1. Sr8Bi5I (space group #82): r2SCAN+rVV10 shear modulus 19.5 GPa, E 48.3 GPa, Poisson ratio (ν) 0.24, mass density 5.98 g cm⁻³, bulk modulus −V(∂P/∂V) 30.9 GPa, elastic anisotropy (universal index) 0.27
2. ZnO (space group #61): r2SCAN shifted to the HSE06 gap theoretical absorption onset relative to the band gap 0.03 eV, optical absorption edge at 10 μm⁻¹ (direct transitions only) 3.28 eV, α_dir(589 nm) 0.00 per μm, limiting efficiency of a 0.5-micrometre-thick solar cell based on the direct absorption spectrum 10.6 %
3. TiMnIrSi (space group #216): r2SCAN with spin–orbit coupling Δ_SO 0.032 eV, SOC-induced valence-band spin splitting 18 meV, conduction-electron spin splitting 0.00 meV
4. Cs2TlBi (space group #11): r2SCAN+rVV10 electron effective mass m_n* (density of states) 1.4 m0, 300 K effective density of conduction-band states N_C 4.3e+19 per cm³, E_CB2 − E_CB1 0.11 eV, m_h* 1.2 m0, hole DOS mass m_dh 2.3 m0, VB effective density of states at 300 K 8.6e+19 per cm³
5. La6Co2Cu (space group Immm): r²SCAN magnetic moment 0.00 μB/atom
6. Y2RuGa6 (space group P-3m1): r²SCAN ρλ along the worst axis 19.7 ×10⁻¹⁶ Ω m²
7. LaZn2Si2 (space group #139): r²SCAN La 5d orbital occupancy per atom 2.5, barycentre of the filled part of the La 5d band referenced to the Fermi energy -3.09 eV, La 4f orbital occupancy per atom 0.2, barycentre of the filled part of the La 4f band referenced to the Fermi energy -1.80 eV, Zn 3d orbital occupancy per atom 9.9, barycentre of the filled part of the Zn 3d band referenced to the Fermi energy -8.11 eV
8. Cu2Sb (space group P4/nmm): r²SCAN ρλ along the worst axis 14.6 ×10⁻¹⁶ Ω m²